Task: estimate the r2SCAN meta-GGA result for Co incorporated on the B sublattice in Al7BN8 (Cm) (ordered alloy).
Answer: net atomic charge of Co from Bader analysis, defect charge state +2 1.31 e, net atomic charge of Co from Bader analysis, defect charge state +1 1.46 e, net atomic charge of Co from Bader analysis, defect charge state 0 1.35 e, net atomic charge of Co from Bader analysis, defect charge state -1 1.09 e and net atomic charge of Co from Bader analysis, defect charge state -2 0.65 e

Q: What does ωB97X-D3(BJ) give for gaseous NiCl(NO) (remark: spin-contaminated)?
A: The dipole moment μ is 3.34 D.

Task: estimate the ωB97X-D3(BJ) result for the transition state of the gas-phase reaction Al(CH3CH(CH3)O)(CH3)2 + Si(OH)3(Si(OH)3) → Al(CH3CH(CH3)O)(Si(OH)3)(CH3) + Si(OH)3(CH3) (singlet path, step 2 of 2; second reactant: a molecular model of an oxygen vacancy, which is an Si-Si bond; surface modeled: silica) (remark: another of the model's groups binds in the highest saddle, which may lie too low).
Answer: magnitude of the imaginary vibrational frequency 107 cm⁻¹, Al···O separation in the shorter of the additional bonds joining the reactants 1.99 Å, Mayer bond order of the shorter additional Al-O bond between the two reactants 0.46, aluminum–oxygen interatomic distance (longer additional reactant–reactant bond) 2.17 Å, Mayer BO (Al-O, longer additional reactant–reactant bond) 0.33 and internuclear distance R(Al–Si) of the additional bond between the two reactant fragments 3.03 Å

Task: estimate the HSE06 hybrid DFT result for N vacancy in the vicinity of the a-Si3N4/a-Al2O3 interface (a-Si3N4 side, 4.1 Å from interface 2, site with 2 Si nearest neighbors) (remark: one site in one model; shallow levels aren't counted; its rebonding leaves an atom further out short of a bond).
Answer: equilibrium charge state for EF = E_VBM of a-Si3N4 3 e and stable charge state with the Fermi level at the conduction band minimum of a-Si3N4 -1 e

Q: What does r2SCAN meta-GGA give for an O atom (bonded to 4 In; 2.99 Å from the defect) at an O vacancy (charge 0; the missing O was bonded to 4 In; nearest metals In at 1.8 Å, In at 2.0 Å, In at 2.4 Å, In at 2.7 Å and In at 3.9 Å) in amorphous In-Ga-Zn oxide (In:Ga:Zn = 10:1:1) (remark: not checked against measurements; a learned potential made the glass; with the core hole its sign may differ)?
A: The initial-state O 1s core-level shift (CLS) from the mean O binding energy in the defect-free film is 0.11 eV and the initial-state ΔBE(O 1s) vs. the same atom without the defect is 0.06 eV.

Task: estimate the r²SCAN+rVV10 on r²SCAN geometries result for one impact of a neutral 50 eV Ar atom on amorphous Al2O3 bearing F, in a rearranged configuration (impinging along the normal 0.1 Å from the top atom (F), path 0.07 Å from F raised 1.3 Å above the top and 0.98 Å from Al at the top, 0 K substrate) (remark: not checked against measurements; one trajectory, not a mean; a learned potential made the glass).
Answer: E(relaxed slab) + E(departed species at rest) − E(initial slab) − E(free projectile) 1.21 eV

Task: estimate the DD-PBE0 on HSE06 geometries result for a complex of Cl incorporated on the C sublattice and B incorporated on the Si sublattice in 4H-SiC (4H polytype, charge -1, spin 1/2, on the hexagonal site of C and the quasi-cubic site of Si, about C1 symmetry, nucleus: Si with 4 C at 1.88 to 1.89 Å, 2.68 Å from the atom with the most spin) (remark: rough, as it's sensitive to the k-mesh; the isotropic part lacks core polarization).
Answer: Fermi-contact hyperfine coupling a for silicon-29 -33.6 MHz and ²⁹Si dipolar hyperfine coupling T (A∥ = a_iso + 2T) -1.37 MHz

Q: What does r²SCAN+rVV10//rev-vdW-DF2 give for Rh(CH2CHCH2)3* dissociation to Rh(CH2CHCH2)2(CH2CHCH)* + H* on H/Rh(211) with an initial coverage of 11.2 H atoms/nm² (periodic surface cell of 1.78 square nanometres) (remark: the same calculation in rev-vdW-DF2 missed its lab check on clean surfaces' barriers; only an estimate, as no saddle converged; the slab's lower magnetic state isn't used)?
A: The activation energy (Ea) relative to the adsorbed reactant state is 0.28 eV and the TS energy shift, covered minus clean surface, gas-referenced is 1.49 eV.

Q: What does LAK on r²SCAN geometries give for a Zn atom (bonded to 4 O at 1.88 to 1.98 Å) in non-crystalline In-Zn oxide of metal composition In:Zn = 2:1 (quenched sample no. 8, free of defects) (remark: such values missed their lab check; a learned potential made the glass; the sign means little, as η is near 1)?
A: The ⁶⁷Zn quadrupolar coupling constant C_Q is 16.0 MHz.

Q: What does ωB97X-D3(BJ) give for the proton-transfer transition state of the gas-phase ligand exchange Co(CH2CHCH2)(CO)3 + (CH3)3CNH2 → Co((CH3)3CNH)(CO)3 + CH3CHCH2 (on the triplet potential energy surface)?
A: The distance between the H and C atoms of the bond being made is 1.41 Å and the Mayer bond order (MBO) of the H–C bond being formed is 0.61.

Q: What does binary-encounter-Bethe (BEB) theory on G0W0 levels//ωB97X-D3(BJ) give for gaseous AcOnBu (name: butyl acetate) (remark: this method missed its lab check)?
A: The total electron ionization (EI) cross-section maximum is 19.2 Å².

Q: What does DFT-LDA give for the 8-formula-unit perovskite BaTiO3 cell containing 2 In in place of Ti and 1 vacant O site (lowest-energy config. found, stress = 0, SG P1, pseudocubic a ≤ b ≤ c) (remark: the same calculation in r2SCAN+rVV10 missed its lab check; the cell is polar, so this may be a frozen ferroelectric's response)?
A: The ω_soft (E ∥ a) is 151 cm⁻¹, the ω_soft (E ∥ b) is 210 cm⁻¹, the soft-mode frequency along the c axis is 103 cm⁻¹, the relative weight of the soft mode in the phonon part of the permittivity (E ∥ a) is 0.12, the proportion of the ionic dielectric response along b arising from the soft phonon is 0.32 and the soft-mode dielectric strength normalised to the sum over all polar phonons (E ∥ c) is 0.13.

Q: What does r²SCAN ΔSCF on r²SCAN+rVV10 geometries give for a surface Zr atom (bonded to 6 O; 1.3 Å below the adsorbate-free surface's top heavy atom) beside intact adsorbed GaMe3 on hydroxylated monoclinic ZrO2(-111), with 4.5 bridging OH per nm² (coverage 0.75 per nm²) (remark: its lab check passed, but had no case like this; its calibration, in a metal, may not carry over; a bond of the surface opens; less sure, as electrons probably drifted into a level that the hole pulls down; less sure for a transition metal in a compound)?
A: The Zr 3d5/2 binding energy (referenced to the vacuum level of the adsorbate-free surface, calibrated to one measured line) is 186.46 eV.

Task: estimate the harmonic transition-state theory on r²SCAN+rVV10//rev-vdW-DF2 result for the splitting of surface-bound SiFI3 into surface-bound SiI3 and one fluorine adatom on the silicon/titanium-terminated (131) face of C54 TiSi2 (a-axis shortest, c-axis longest) (remark: the same calculation in rev-vdW-DF2 missed its lab check on barriers; an adsorbate has partly split; close to its periodic image, so may depend on the cell's size; the path may rise further; it probably has a faster way to split; only an estimate, as no saddle converged).
Answer: 200 °C forward rate constant, log10(k/s⁻¹) 4.6, 300 °C forward rate constant, log10(k/s⁻¹) 6.0 and 400 °C forward rate constant, log10(k/s⁻¹) 6.9

Task: estimate the r²SCAN ΔSCF on HSE06 geometries result for an O atom (bonded to 1 Al at 1.78 Å, 1 Ga at 1.88 Å and 1 In at 2.23 Å; 2.0 Å from the defect's centre; 0.5 Å into the amorphous InGa3Zn2O8 from the interface) at an O vacancy (charge 0; 0.2 Å into the amorphous InGa3Zn2O8 from the interface) in a stack of amorphous Al2O3/amorphous InGa3Zn2O8 heterostructure (remark: atoms' shifts narrowly missed their lab check; one small model of the interface).
Answer: O 1s core-level shift relative to the same atom in the defect-free structure -0.49 eV

Task: estimate the r²SCAN-D4/SMD//B3LYP-D4 with no outer waters result for the aqueous conversion of [Ba(C4H4O6)(OH)(H2O)5]⁻ (distorted dodecahedral, singlet, ligand bound by 2 carboxyl O, protonated at alcohol O ×2) to [Ba(C4H4O6)(OH)(H2O)4]⁻ (capped trigonal prismatic, singlet, ligand bound by 2 carboxyl O, protonated at alcohol O ×2) (balanced by liquid water; ligand, in any protonation state: L-tartrate) (remark: not checked against measurements).
Answer: ΔG° at 25 °C 4.6 kJ/mol

Task: estimate the optB88-vdW//rev-vdW-DF2 result for the reaction H2* + F* → HF* + H* on Ru/Si-terminated CsCl-type RuSi(110) precovered with 15.4 F per nm² (periodic surface cell of 0.97 square nanometres) (remark: the same calculation in rev-vdW-DF2 missed its lab check on clean surfaces' barriers; the surface itself rearranges; the layer rearranges into a lower form than its reference; an adsorbed state may be short-lived; the layer has a lower arrangement that the search missed; the search may have missed a lower arrangement of the layer; may include a further rebuilding of the surface; the layer is metastable).
Answer: E_act vs. separately adsorbed reactants 0.26 eV and reverse activation barrier from the separately adsorbed products 0.94 eV

Task: estimate the r²SCAN ΔSCF on r²SCAN+rVV10 geometries result for a surface O atom (bonded to Hf, and to W of the adsorbate; accepting an H bond from O; level with the adsorbate-free surface's top heavy atom) beside the adsorbed product of the step O-H* + W(NtBu)2(NMe2)2 → O-W(NtBu)2(NMe2)* + HNMe2 on hydroxylated m-HfO2(-111) slab with 2.3 singly coordinated and 2.3 bridge-bonded OH groups per nm² of surface (coverage = 0.76/nm2) (remark: its lab check passed, but had no case like this; the product may have lower forms).
Answer: O 1s binding energy (referenced to the vacuum level of the adsorbate-free surface, calibrated to one measured line) 535.32 eV, XPS chemical shift of O 1s from the substrate component 0.11 eV, initial-state part of BE(O 1s) − BE(substrate O 1s) 0.30 eV and final-state contribution to the O 1s core-level shift relative to the substrate peak -0.19 eV

Q: What does ωB97X-D3(BJ) give for gaseous Si(OMe)3(dmp)⁺ (doublet, cation of: (3-dimethylaminopropyl)trimethoxysilane)?
A: The largest C–Si–O bond angle is 113 degrees, the smallest N–Si–O bond angle is 56 degrees, the largest N–Si–O bond angle is 170 degrees, the minimum O-Si-O angle is 106 degrees and the max. bond angle O-Si-O is 113 degrees.

Task: estimate the HSE06 hybrid DFT result for In on Hf's site near the interface of amorphous HfO2 on amorphous In2O3 (0.4 Å into the amorphous HfO2 from interface 1, at a site bonded to 6 O) (remark: one site in one model; a metastable level; not converged with the cell's size; this method missed its lab check).
Answer: 0/-1 CTL referenced to the VBM of amorphous In2O3 1.17 eV, EC − Et (0/-1, a-In2O3) 0.87 eV, 0/-1 CTL referenced to the VBM of amorphous HfO2 1.47 eV and EC − Et (0/-1, a-HfO2) 4.09 eV

Task: estimate the r²SCAN+rVV10//rev-vdW-DF2 result for the step CH3CCHCCH2* → CH2CCH* + CH3C* on the θ phase of CuAl2, (101) facet, Al/Cu-terminated (remark: the same calculation in rev-vdW-DF2 missed its lab check; the surface itself rearranges; a much lower path may exist).
Answer: activation energy (Ea) relative to the adsorbed reactant state 1.83 eV

Q: What does r²SCAN+rVV10 give for Se-for-anion substituted Pca21 Hf0.5Zr0.5O2, 1.56% of the anion sites (fully relaxed, one Hf16Zr16O63Se SQS, uniform shift-across (SA) switching path through Pbcm, O passing through the cation planes) (remark: not checked against measurements)?
A: The polarisation switching barrier is 127.5 meV per formula unit, the E_reversed − E_initial (dopants fixed in place) is 0.8 meV per formula unit and the Ps = ΔP/2 along the c axis is 65.6 μC/cm².

Task: estimate the LAK ΔSCF on r²SCAN geometries result for an In atom (neighbours O at 2.13, 2.16, 2.20, 2.25 and 2.28 Å; H at 1.78 Å; nearest metal In at 3.21 Å; 1.78 Å from the defect) at an O vacancy holding two H (charge 0; as two H on metals; the missing O was bonded to 3 In; nearest metals In at 2.1 Å, In at 2.2 Å, In at 2.2 Å, In at 3.0 Å and In at 3.4 Å) in amorphous In-Ga-Zn oxide (In:Ga:Zn = 4:1:1) (remark: not checked against measurements; a learned potential made the glass).
Answer: XPS chemical shift ΔEb of the In 3d level relative to its mean in the defect-free film -0.12 eV

Q: What does rev-vdW-DF2 give for the reaction NH3* → NH2* + H* on Ir(111) precovered with 2.9 PF3 per nm² (1.03 nm² cell)?
A: The N-H separation at the saddle point for the dissociating bond is 1.68 Å, the rigid-slab imaginary frequency at the first-order saddle point, given as a positive number is 791 cm⁻¹, the Bader charge on the adsorbate in the transition state (net) is -0.08 e and the ΔZPE‡ (forward) is -0.24 eV.

Task: estimate the optB88-vdW on rev-vdW-DF2 geometries result for an ordered monolayer of the phosphonic acid C4H11O3P (R-PO(OH)2 → RPO3H* + ½ H2, R = butyl) on bare RuAl(110) (remark: not checked against measurements; r2SCAN+rVV10's magnetism here may be an artefact; a small difference, which magnifies errors).
Answer: differential reaction energy per molecule from 3.19 to 3.99 molecules/nm² (negative = favorable) -2.3 eV

Q: What does RPBE//r²SCAN+rVV10 give for the reaction PH2* → PH* + H* (decomposition of an adsorbed fragment; the group's H moves to a surface C atom that is bonded to its site) at the two atoms of one dimer (C-PH2 and bare C) on diamond(001)-2×1 with H on all other surface sites (1.01 nm² simulation cell) (remark: not checked against measurements)?
A: The reaction energy (negative = exothermic) is -1.00 eV.

Q: What does r²SCAN+rVV10//rev-vdW-DF2 give for SiHI2 adsorbed on the CH2CHCH2-precovered Si-terminated NiSi2(111) surface (5.2 CH2CHCH2/nm²) (periodic surface cell of 1.15 square nanometres) (remark: the same calculation in rev-vdW-DF2 missed its lab check on clean surfaces; the layer rearranges into a higher form than its reference, and a lower one may exist; the layer has a lower arrangement that the search missed; the search may have missed a lower arrangement of the layer)?
A: The formation energy (gas-phase references: HI, SiH4, H2) is -1.33 eV and the shift in adsorption energy vs. the clean surface (positive if weaker) is 1.27 eV.

Q: What does RPBE//rev-vdW-DF2 give for the reaction ScCp3* + H* → ScCp2* + CpH* on Al/Sc-terminated Al3Sc(111) precovered with 6.9 H per nm² (2.03 nm² cell) (remark: the surface itself rearranges; the search may have missed a lower arrangement of the layer; a lower path, on which other bonds change too, may exist; only an estimate, as no saddle converged; the clean surface's cell may differ in width; the clean surface's value is doubtful)?
A: The TS energy shift, covered minus clean surface, gas-referenced is 0.34 eV.

Task: estimate the r²SCAN+rVV10 result for the band of the bend of OH bonded to Si and Y (one mode per cell) at the reacting site after the step Y-O-H* + HfCl4 → Y-O-HfCl3* + HCl (earlier: YCp3 binds at O-H and loses Cp as CpH, then H2O replaces the grafted group's Cp with OH, releasing CpH (twice)) on OH-terminated α-cristobalite SiO2(101) with 4.9 single Si-OH groups per nm² (slab model with a cell area of 1.6 nm²) (remark: not checked against measurements; one OH had gained or lost an atom beforehand, which the equation doesn't show; the product may have lower forms).
Answer: integrated IR absorption intensity per cell, polarised along the surface normal 62 km/mol

Q: What does r²SCAN+rVV10 give for rutile TiO2 with 3 Ti replaced by Ta and 1 by Li in a supercell of 16 formula units (lowest-energy config. found, stress = 0, SG Cm, ideal rutile axes, a ≤ b) (remark: not checked against measurements; the rutile cell can't hold a distortion that may lower it)?
A: The a-axis lattice constant is 4.624 Å, the lattice constant b is 4.624 Å, the unit cell parameter c is 2.970 Å and the cell volume per formula unit is 31.76 Å3.

Task: estimate the r²SCAN+rVV10 result for the ligand transfer F* + HI → I* + HF, which hands I to a top La atom (originally bonded to 9 F) on (0001) LaF3 (in-plane supercell area: 1.33 nm2) (remark: other bonds change too; the saddle may be that of another motion).
Answer: ZPE correction to Ea (from the adsorbed state) 0.04 eV and zero-point correction to the apparent activation barrier, measured from the separated reactants 0.08 eV

Task: estimate the LAK on r²SCAN geometries result for a Ga atom (neighbours O at 1.79, 1.89 and 1.91 Å; nearest metal Zn at 2.69 Å; 1.82 Å from the defect) with the most spin in its sphere at an O vacancy holding one H (charge 0; as H on metal; the missing O was bonded to 1 In, 1 Ga and 2 Zn; nearest metals Ga at 1.8 Å, Zn at 1.9 Å, Zn at 2.2 Å, In at 2.4 Å and Zn at 3.4 Å) in a-InGaZnO4 (cooling rate 270 K/ps) (remark: not checked against measurements; a learned potential made the glass; it may ionize in a larger cell; the isotropic part lacks core polarization; this form is never the stable one in HSE06).
Answer: ⁶⁹Ga isotropic hyperfine coupling constant 1345 MHz, ⁶⁹Ga principal hyperfine coupling (smallest in magnitude) 1291 MHz, ⁶⁹Ga hyperfine coupling Ayy (intermediate-magnitude principal value) 1295 MHz and largest-magnitude principal value of the ⁶⁹Ga hyperfine tensor 1449 MHz